At the HISS+SOC level, the (110) surface of LiScPdSn (F-43m) (4.6 Å film) shows a calculated lowest direct bandgap of 0.328 eV.
According to PBEsol+SOC, an iron-on-lead substitution in α-PbO2 (1 in every 8 substituted) (remark: doubtful: the moment doesn't fit the electron count, so bands are partly filled on this k-mesh) has a net spin magnetization integrated over the cell of 2.521 Bohr magnetons, a maximum spin magnetic moment on a single atom of 1.943 Bohr magnetons and a largest single-atom μ_orb (magnitude) of 0.007 Bohr magnetons.
At the HSE06 hybrid DFT level, the MoV5(010) surface (C2/m, No. 12) (8.5 Å thick film) shows a WF of 4.87 eV.
At the MGGAC level, the InKTe2(100) surface (I4/mcm, No. 140) (8.6 Å thick film) shows a calculated band gap of 2.49 eV.
At the r2SCAN meta-GGA level, the (11-20) surface of TiVMo2N4 (P-6m2) (7.0 Å film) shows a WF of 3.88 eV.
According to GGA-PBEsol, a neutral oxygen-site vacancy (site 1 of 6) in Ti2HfO6 (P1, No. 1) (36 atoms per supercell, pure elements as reference) has an E_f of 4.93 eV.
At the r2SCAN meta-GGA level, Al4In2N5As (P1) shows a mixing enthalpy with respect to P31m In6N5As and P31m Al6N5As of 22.15 meV/atom.
According to DFT-LDA, a neutral Sb-on-Ni antisite (site 1 of 2) in Ni6InSb (P-6m2) (24-atom cell) has a mean density of states in a window of roughly ±0.4 eV centred on EF of 0.743 states/eV per atom.
According to MACE-MPA-0 (machine-learned potential), the CoCu2Br4(101) surface (I-42m, No. 121) (4.9 Å thick film) has a γ_surf of 0.05 J/m².
According to PBEsol+DMFT, the Ni4Pt(110) surface (I4/m, No. 87) (4.0 Å thick film) has a calculated band gap of 0.00 eV.
At the HSE06 hybrid DFT level, the Mo2WTa(010) surface (Imm2, No. 44) (4.5 Å thick film) shows a mean density of states in a window of roughly ±0.2 eV centred on EF of 0.947 states/eV per atom.
According to r2SCAN+rVV10, the CrSbS3(001) surface (Pnma, No. 62) (6.3 Å thick film) has a total magnetic moment per atom of 0.60 Bohr magnetons per atom.
At the PET-OMat-S (machine-learned potential) level, InHf6N (R-3, No. 148) shows an incompressibility of 120 GPa.
According to GGA-PBEsol, Co3Fe2Mn2 (I4/mmm, No. 139) (remark: without LO-TO splitting) has a top zone-centre optical mode of 287 cm-1.
According to HSE12, a sheet of Ti3VTe8 (R-3m) (2 layers) has a mean density of states in a window of roughly ±0.2 eV centred on EF of 0.150 states/eV per atom, a spin polarisation in the vicinity of the Fermi level of 10.06 % and a maximum spin magnetic moment on a single atom of 2.015 Bohr magnetons.
According to vdW-DF-cx, Sc substituting for W in WAlO4 (Cmmm) (1 in 4) (remark: doubtful: the average over energy may be far from the value at the Fermi level itself, and can even change the other way) has a mean density of states in a window of roughly ±0.4 eV centred on EF of 0.126 states/eV per atom.
According to r2SCAN meta-GGA, Ga4N3As (Pm, No. 6) has a mean density of states in a window of roughly ±0.4 eV centred on EF of 0.041 states/eV per atom.
According to r2SCAN+D3(BJ)-ATM, neutral antisite aluminum on the zinc sublattice in Al2ZnCu4Ti (P4/mmm, No. 123) (32 atoms per supercell, pure elements as reference) (remark: doubtful: it includes the strain energy of another functional's geometry) has an E_f of -0.31 eV.
At the PET-OMAD-S (machine-learned potential) level, Ag3ZnIn3 (P63/mmc) shows a lowest optical-branch frequency at the BZ center (negative for an imaginary mode) of -28.59 cm-1.
At the SOGGA level, Cu4Sr3As4 (P-3m1, No. 164) shows a mean density of states in a window of roughly ±0.4 eV centred on EF of 0.372 states/eV per atom.
According to GAM, an isolated sheet of SnLu2Cl2 (P-3m1, No. 164) (1-layer) has a mean density of states in a window of roughly ±0.2 eV centred on EF of 0.281 states/eV per atom.
At the GGA-PBEsol level, the beta-Nb2C(11-20) surface (10.8 Å thick film) shows a γ_surf of 3.52 J/m².
At the HSE06 hybrid DFT level, the SnPb2S3(100) surface (Immm, No. 71) (8.3 Å thick film) shows a calculated band gap of 1.72 eV.
At the GGA-PBEsol level, Zn2CdSTe2 (C222, No. 21) shows a mean density of states in a window of roughly ±0.4 eV centred on EF of 0.044 states/eV per atom.